Q: What does r²SCAN+D3(BJ) give for In<sub>6</sub>NP<sub>5</sub> (Pmm2)?
A: The calculated gap between filled and empty levels is 0.030 eV.

Task: estimate the PBE0 result for the Bi<sub>Se</sub> defect (site 2 of 2) in ordered SnS<sub>1.5</sub>Se<sub>0.5</sub> (P3m1) (dopant: Bi, 25%).
Answer: calculated gap between filled and empty levels 0.000 eV

Task: estimate the DFT-HSE06 result for the Ag<sub>Pd</sub> defect in zirconium palladium oxide ZrPd<sub>2</sub>O<sub>6</sub> (P-31m) (site fraction 1/6).
Answer: calculated gap between filled and empty levels 0.000 eV, net spin moment of the cell 1 μB and largest spin moment on one atom 0.447 μB

Q: What does DFT-HSE06 give for the neutral V<sub>Mg</sub> defect (site 2 of 4) in ordered Mg<sub>2</sub>Sn<sub>1.5</sub>Ge<sub>1.5</sub>O<sub>8</sub> (P3m1) (supercell of 26 atoms) (remark: doubtful: the k-mesh, or the interpolation on it, may be too coarse)?
A: The calculated gap between filled and empty levels is 0.146 eV.

Task: estimate the r²SCAN+D3(BJ)-ATM result for the neutral V<sub>S</sub> defect (site 7 of 7) in ordered W<sub>0.25</sub>Mo<sub>0.75</sub>S<sub>1.75</sub>Te<sub>0.25</sub> (Pm) (supercell of 24 atoms).
Answer: calculated gap between filled and empty levels 0.071 eV

Task: estimate the DD-r²SCANH result for a neutral Cd interstitial in Cd4Al6O12Te (I-43m) (46-atom cell).
Answer: calculated gap between filled and empty levels 2.926 eV

Task: estimate the DFT (LDA) result for the In<sub>Mg</sub> defect in trirutile MgBi<sub>2</sub>O<sub>6</sub> (dopant: In, 12.5%).
Answer: calculated gap between filled and empty levels 0.000 eV

Task: estimate the DFT-r2SCAN result for a neutral Ga-on-In antisite (site 2 of 5) in In5Ga3As8 (Pm) (32-atom cell).
Answer: calculated gap between filled and empty levels 0.158 eV